BaCaNi [P2_1/m], +1% uniaxial deformation along [100] | r2SCAN meta-GGA | longest Ni bond length in the first coordination shell: 2.421 Å | average strain perpendicular to the loading direction: -0.312 %
Zr3NiO [Cmcm], biaxially strained by +1% in the (001) plane | r2SCAN meta-GGA | longest Ni bond length in the first coordination shell: 2.685 Å | out-of-plane strain ε_⊥ for the (001) orientation: -0.685 %
NbNi2 [Cmcm] | r2SCAN meta-GGA | longest Ni bond length in the first coordination shell: 2.968 Å
NbNi3 [Pmmn], -2% uniaxial strain along [010] | r2SCAN meta-GGA | longest Ni bond length in the first coordination shell: 2.696 Å | average strain perpendicular to the loading direction: 0.570 %
wolframite-type NiWO4, biaxially strained by -0.75% in the (010) plane | HSE06 hybrid DFT (remark: not the ground state) | longest Ni bond length in the first coordination shell: 2.101 Å | out-of-plane strain ε_⊥ for the (010) orientation: 0.718 %